Calculated properties

K6Fe2O5 in Cm, No. 8 was studied in PBEsol+SOC, where its largest on-site spin moment equals 3.236 Bohr magnetons and its maximum magnitude of the site-projected orbital moment equals 0.054 Bohr magnetons. a K2Li2HfSe4(010) slab in C2/m, No. 12 (4.0 Å slab) was studied in N12-SX, where its CBM depth below vacuum equals 1.63 eV. A neutral Ce vacancy in Ce4Rh12Si in Im-3m (34-atom cell, from the pure elements) was studied in HSE (remark: doubtful: it includes the strain energy of another functional's geometry), where its formation enthalpy equals 6.85 eV. A substitutional indium impurity at the aluminum site (next to 6 Al, 4 Co and 4 Cu) in CoNi2Cu2Al5 in P4mm, No. 99 (1 out of 20) was studied in MACE-MPA-0 (machine-learned potential), where its substitutional energy equals 1.58 eV. Within MACE-MPA-0 (machine-learned potential), Ca3PbAg4Bi4 in Cm, No. 8 is found to have a bulk modulus B of 38 GPa. Within r²SCAN, a CrAl(001) slab in P4/nmm, No. 129 (11.6 Å slab) is found to have a density of electronic states g(E) within roughly 0.2 eV on either side of the Fermi level of 0.344 states/eV per atom. ThAsS in P4/nmm, No. 129 was studied in GGA-PBEsol, where its atomic volume equals 21.7 Å³ per atom. A neutral niobium monovacancy in TiNbCo4 in C2/m, No. 12 (36 atoms per supercell) was studied in HSE, where its density of electronic states g(E) within roughly 0.4 eV on either side of the Fermi level equals 0.851 states/eV per atom. Within BEEF-vdW, a slab model of the (100) surface of SrInP (~7 Å thick, indexed on the ordered crystal's axes, outermost Sr replaced by Ca) is found to have a vacuum work function of 4.22 eV. an ordered Hg0.2Zn0.8Te(11-20) slab in R3m, No. 160 (6.5 Å slab) was studied in r²SCAN, where its calculated Eg equals 1.81 eV. Within HSE, a Co2ZnGe(110) slab in P4/mmm, No. 123 (10.0 Å slab) is found to have a density of electronic states g(E) within roughly 0.2 eV on either side of the Fermi level of 0.452 states/eV per atom. Within HSE, a neutral tin monovacancy (next to 1 Ni, 4 Pd and 4 Sn) in Pd3NiSn6 in P2_1/c, No. 14 (relative to the pure elements, supercell of 40 atoms) (remark: doubtful: it includes the strain energy of another functional's geometry) is found to have a formation enthalpy of 1.35 eV.